Simulation summary

With r2SCAN, we obtain for Si on C's site near the interface of SiO2 on the polar faces of 4H-SiC (5.8 Å into the 4H-SiC from interface 2, the C face, (000-1), of 4H-SiC against SiO2, at a site bonded to 4 Si) (remark: one site in one model; the same calculation in HSE06 missed its lab check) a defect level (+1/0) above E_V of 4H-SiC of 0.11 eV. Calculations on an O vacancy near the Al₂O₃/4H-SiC(0001) interface (a-Al₂O₃/4H-SiC(0001) Si-face, interface 1, 3.4 Å into the a-Al₂O₃, site bonded to 3 Al) with HSE06 (remark: one site in one model; one charge is only metastable; includes a wider rearrangement of the stack; not converged with the cell's size; a lower structure may be missing; this method missed its lab check) yield a defect level (+2/+1) above E_V of 4H-SiC of 3.20 eV, an ε(+2/+1) relative to the conduction band minimum of 4H-SiC, measured downward of -0.07 eV, a (+2/+1) charge transition level above the VBM of amorphous Al₂O₃ of 5.12 eV and a depth of the (+2/+1) defect level below the conduction band edge of amorphous Al₂O₃ of 0.31 eV.